DFT-r2SCAN gives Rh₂IrPt in P3̄m1 a ΔE_f of 0.0 eV atom⁻¹. DFT-PBE gives Fe2Ni2H in P4/mmm a density ρ of 8.03 g/cm^3, a signed distance to the hull of all other phases (positive above) of 39 meV per atom, a cohesive energy E_c of 4.34 eV atom⁻¹ and a total density of states (TDOS) at E_F of 0.68 per eV per atom. DFT-r2SCAN predicts that GdBiF₆ in Amm2 has a ΔE_f of -3.5 eV atom⁻¹. DFT-r2SCAN predicts that Y₂Fe₂Ga₂C in C2/m has an atomic volume of 17 Å³ per atom.